We ran r2SCAN+D4 on MoSeS [P-6m2] and found that its volume is 19 Å³ per atom.

We ran r2SCAN on NbCo$_2$Si$_2$ [I4/mmm] and found that its volume is 13 Å³ per atom.